{"formula": "aluminum arsenate (AlAsO₄)", "sg": "Cmmm, No. 65", "xc": "DFT (LDA)", "formation energy per atom [eV/atom]": -2.38, "experiment": "AlAsO4 (P3121): formation enthalpy = -1431.1 kJ/mol (298.15 K)"}
{"formula": "ordered In₀.₇₅Ga₀.₂₅Se₀.₅S₀.₅", "sg": "R3m, No. 160", "case": "+2% biaxial strain in the (0001) plane", "xc": "rVV10", "mean atomic volume [Å³ per atom]": 28.3}
{"formula": "Br6 Na1 Pb1 Tl1", "sg": "P312, No. 149", "xc": "DFT (LDA)", "remark": "doubtful: it includes the strain energy of another functional's geometry", "formation energy per atom [eV/atom]": -1.09}
{"formula": "L12 TiPd3", "sg": "Pm-3m", "case": "-0.75% biaxial strain in the (111) plane", "xc": "DFT-PBEsol", "lowest optical-branch frequency at the BZ center (negative for an imaginary mode) [1/cm]": 143.6}
{"formula": "Ca4 Ir1 La4 Ru1", "sg": "I4/mmm, No. 139", "case": "+1% biaxial strain in the (001) plane", "xc": "DFT-PBEsol", "remark": "without LO-TO splitting", "highest-frequency Γ mode without LO–TO splitting [1/cm]": 218}
{"formula": "Al8 N1 P7", "sg": "P4̄m2, No. 115", "case": "at 3 GPa", "xc": "DFT-PBEsol", "lowest optical-branch frequency at the BZ center (negative for an imaginary mode) [1/cm]": 114.0, "lattice thermal conductivity (κxx + κyy + κzz)/3 at room temperature [W/(m·K)]": 39.67, "300 K lattice thermal conductivity (LTC) transverse to the c axis [W/(m·K)]": 40.62, "phonon thermal conductivity along the c-axis at room temperature [W/(m·K)]": 37.78, "isotopically pure lattice thermal conductivity κ_pure at room temperature, averaged over x, y and z [W/(m·K)]": 39.68}
{"formula": "Bi1 Mo1 Sb1", "sg": "I4/mmm, No. 139", "case": "+1% biaxial strain in the (001) plane", "xc": "HSE06+D3(BJ)", "density of states within about 0.2 eV of the Fermi energy [states/eV per atom]": 0.457}
{"formula": "aluminum monoselenide (AlSe)", "sg": "R3̄m, No. 166", "xc": "HSE06+D3", "calculated min. direct gap [eV]": 2.974}
{"formula": "Ru2 Si1", "sg": "P6̄2m, No. 189", "case": "on the lattice of Co2Si", "xc": "PBEsol+SOC", "calculated energy gap [eV]": 0.00}
{"formula": "Ta3Nb4", "sg": "I4/mmm", "xc": "PET-OMat-S (machine-learned potential)", "bulk modulus [GPa]": 176}
{"formula": "Ca4Ir2Pt2C3N", "sg": "Fmmm", "xc": "PET-OMat-S (machine-learned potential)", "formation energy per atom [eV/atom]": -0.37}
{"formula": "silver thiophosphate (Ag₃PS₄)", "sg": "P4̄3m, No. 215", "case": "+1.5% biaxial strain in the (111) plane", "xc": "PET-MAD-S 1.6 (machine-learned potential)", "strain energy per atom [meV/atom]": 2.190, "avg. in-plane stress (+ = tension) [GPa]": 1.083}
{"formula": "Mg2 Pb1 S2 Se2 Sn1", "sg": "Cm, No. 8", "case": "+1% uniaxial strain along [001]", "xc": "r²SCAN+rVV10+SOC", "calculated energy gap [eV]": 1.07}
{"formula": "Ti3Sn", "sg": "Pm-3n", "xc": "DFT (LDA)", "mean atomic volume [Å³ per atom]": 16.7}
{"formula": "In3 V4", "sg": "P6/mmm, No. 191", "xc": "optB88-vdW", "remark": "not the ground state; doubtful", "formation energy per atom [eV/atom]": 0.49}
{"formula": "Cu1 Ni1 Si2 Zr1", "sg": "I4̄m2, No. 119", "case": "+1.2% uniaxial strain along [100]", "xc": "r²SCAN+rVV10", "calculated energy gap [eV]": 0.00}
{"formula": "BiIn2SbTe6", "sg": "Pm", "xc": "hybrid DFT (HSE06)", "calculated min. direct gap [eV]": 0.637}
{"formula": "Ga1 Hf1 Ta1 Zn1", "sg": "I4̄m2, No. 119", "xc": "hybrid DFT (HSE06)", "calculated energy gap [eV]": 0.00}
{"formula": "wolframite-type magnesium tungstate", "xc": "DFT-PBEsol", "elastic Debye temperature θD [K]": 465.2}
{"formula": "Bi1 Br1 Cl5 In1 Rb2", "sg": "P1, No. 1", "xc": "DFT-PBEsol", "electron effective mass [m_0]": 0.43}
{"formula": "beta-germanium telluride", "xc": "PBEsol0", "calculated min. direct gap [eV]": 0.923}
{"formula": "ordered SnS₀.₅Se₀.₅Te", "sg": "P3m1, No. 156", "case": "+2% biaxial strain in the (0001) plane", "xc": "rVV10", "remark": "doubtful: it relaxed to a cell whose proportions differ from the given one's by over 8%; without LO-TO splitting", "highest-frequency Γ mode without LO–TO splitting [1/cm]": 215}
{"formula": "Po2 Rb3 Se2 Ta1", "sg": "Fmm2, No. 42", "xc": "DFT-PBEsol", "remark": "without LO-TO splitting", "highest-frequency Γ mode without LO–TO splitting [1/cm]": 280}
{"formula": "lead metatantalate (PbTa₂O₆)", "sg": "C2/m, No. 12", "xc": "PBEsol+U", "orientationally averaged effective hole mass (harmonic average) [m_0]": 0.695}
{"formula": "Cu3 Ge2 Ir4", "sg": "P3̄m1, No. 164", "xc": "BLYP", "mean atomic volume [Å³ per atom]": 14.5}
{"formula": "ordered Hg₀.₅Zn₀.₅SiBi₂", "sg": "I4̄, No. 82", "xc": "DFT-PBEsol", "formation energy per atom [eV/atom]": 0.26}
{"formula": "ordered CuIn₀.₅Ga₀.₅S₂", "sg": "I4̄, No. 82", "xc": "MS2", "calculated min. direct gap [eV]": 0.656}
{"formula": "ordered RbIBr₀.₅Cl₀.₅", "sg": "Cm, No. 8", "case": "+3.38% shear strain between [001] and [010]", "xc": "CHGNet 0.3.0 (machine-learned potential)", "remark": "doubtful: it relaxed to a cell whose proportions differ from the given one's by over 8%", "strain energy per atom [meV/atom]": 1.221, "shear stress component [GPa]": 0.263}
{"formula": "ordered Sn₀.₅Ge₀.₅S₀.₅Se₁.₅", "sg": "Pm, No. 6", "xc": "r²SCAN+D3(BJ)", "remark": "doubtful: the gap is so narrow that the bands may be inverted", "orientationally averaged effective hole mass (harmonic average) [m_0]": 0.483}
{"formula": "ordered CdS₀.₅Se₀.₂₅Te₀.₂₅", "sg": "R3m, No. 160", "case": "+0.75% uniaxial strain along [1-100]", "xc": "r²SCAN0+SOC", "calculated energy gap [eV]": 1.36}
{"formula": "La3CuAl3Ge2", "sg": "P-62m", "xc": "DFT (r2SCAN)", "formation energy per atom [eV/atom]": -0.66}
{"formula": "BaCaIrAgN", "sg": "Imma", "xc": "DFT (r2SCAN)", "theoretical density [g/cm3]": 7.289, "nearest-neighbor distance averaged over all atoms [Å]": 2.511, "lattice constant a [Å]": 7.535, "b [Å]": 7.617, "lattice parameter c [Å]": 7.804, "mean Ba–neighbor distance (2 nearest neighbors) [Å]": 2.847}